DFT results

Within HSE06, ordered Ga$_{0.5}$Al$_{0.5}$P$_{0.75}$Sb$_{0.25}$ (#5) is found to have a ΔE$_{f}$ of -0.5 eV atom⁻¹. the palladium tin selenide Pd$_{5}$SnSe$_{2}$ (#139) (+3% biaxial strain in the (001) plane) was studied in rVV10 (remark: without LO-TO splitting), where its highest Γ-point phonon frequency equals 195 cm⁻¹. Within HSE06, ordered Sn$_{0.25}$Ge$_{0.5}$Si$_{0.25}$O$_{2}$ (#12) is found to have a calculated direct band gap of 4.035 eV and a m$_{h}$* (harmonic average over directions) of 1.351 m_e. the hafnium tantalum carbide HfTaC$_{2}$ (#123) was studied in LDA, where its cell volume per atom equals 11 A^3/atom. Li4CuNBrCl (Imm2) was studied in HISS, where its cell volume per atom equals 16 A^3/atom. Within HSE06, intermetallic Nb$_{2}$Co (#140) is found to have an electronic density of states near the Fermi level (within about 0.2 eV) of 0.629 states/eV per atom. the lanthanum iron carbide LaFe$_{2}$C$_{2}$ (#139) was studied in LDA, where its calculated band-gap energy equals 0.0 eV. BiRb$_{2}$SbO$_{4}$ (#5) (-1.5% uniaxial strain along [100]) was studied in PBEsol, where its E$_{strained}$ − E$_{unstrained}$ equals 0.510 meV per atom and its uniaxial normal stress (compression negative) equals -0.520 GPa. Within r²SCAN, CdGeAsSb (#9) (remark: without LO-TO splitting) is found to have a highest Γ-point phonon frequency of 251 cm⁻¹. cesium dibromoiodate(I) (#194) was studied in LDA, where its CBM effective mass equals 0.99 m_e. AlPOS₃ (P1, no. 1) was studied in r²SCAN, where its volumetric mass density equals 2.244 g/cm3, its mean NN distance equals 1.830 Å, its lattice parameter a equals 5.263 Å, its lattice parameter b equals 5.605 Å, its lattice parameter c equals 5.685 Å and its Al-site bond distance averaged over the first neighbor shell equals 1.768 Å. the barium calcium tantalum selenide Ba$_{2}$CaTaSe$_{6}$ (#12) was studied in OFR2, where its cell volume per atom equals 28 A^3/atom.